Simulation summary

Crystal; Space group; Theory; Calculated band gap [eV]
H4Na2Pt; I4/mmm; DD-r2SCANH with spin-orbit coupling; 4.28
F6GaNaTl2; Fm-3m; HSE06; 5.59
Li2Se3Th; C2/m; HSE06; 2.72
avogadrite (BF4K); Pnma; GW (G₀W₀@r2SCAN); 13.79
Al5Co2Ni6Si3; R3; PBE; 0.00
Hf2N4Ti; Fd-3m; r2SCAN+rVV10; 0.99
AgI6Ta; C2/c; r2SCAN+rVV10; 0.71
FeInO5Sr2; Ima2; HSE06; 2.25